Calculated properties

DD-PBE0 gives interstitial O in amorphous In-Ga-Zn-O with an In:Ga:Zn atomic ratio of 1:1:2 (at a site where it rests at charge 0 as a peroxide ion, with O bonded to Ga at 1.90 Å, In at 2.47 Å, and O bonded to Ga at 1.89 Å, Zn at 2.03 Å, Fermi level at the conduction band minimum, against ½O2) (remark: a learned potential made the glass; not checked against measurements, and a related check on crystals missed; one site in one model) a formation energy of the defect in the 0 charge state of 0.95 eV.
rev-vdW-DF2//r2SCAN+rVV10 gives the etch step H2O2(g) → H2O (near the surface, with no covalent bond to it) + O (on its neighbour Si), with the surface's Si-Si parted (the first reaction of H2O2 near the C-Si dimer bond of (*Si)2(*SiH)CH; C in place of the reacting Si atom) on Si(100)-(2×1):H with one H on each dimer atom (lateral cell area of 1.18 nm²) (remark: r2SCAN+rVV10 missed its lab check on barriers; another bond may react more easily) an intrinsic activation energy (relative to the adsorbed reactant) of 0.42 eV, an E_TS − E_separated reactants of 0.07 eV, a reverse activation barrier, E_a,rev of 2.24 eV and an effective activation energy E_a,eff (largest uphill climb from any state to a later one) of 0.42 eV.
RPBE//rev-vdW-DF2 gives the reaction CHC(C)O* + O* → CC(C)O* + OH* on the Mo(111) surface (remark: not checked against measurements) a Δ_rE for separately adsorbed species of 0.86 eV.
ωB97M-V/C-PCM//B3LYP-D4 gives the aqueous Ti(OH)2F-OTi(OH)3 + HCl reaction (Ti–O cleavage, TiO2 cluster model) (microsolvated by 3 additional H2O, c(preassociated etchant) = 1 mol/L, entering ligand first adds to the metal center) (remark: this method missed its lab check; the change with temperature is unreliable; the metal has fewer neighbors than in many solids, so may react far more easily than its film; the metal may hold too few waters; ωB97M-V's barriers on metals are below measured ones; forms with a further bridge, which can be much lower, were left out) a decadic logarithm of the Eyring–Polanyi rate per bond in s⁻¹ at 80 °C with the pre-formed etchant complex at 1 mol dm⁻³ of 7.0.